First-principles data

Calculations on La impurity in Ti (space group P6_3/mmc) with r2SCAN (remark: this method missed its lab check on differences between solutes) yield an activation energy for vacancy-mediated diffusion at equilibrium, referenced to the most stable site of 2.40 eV.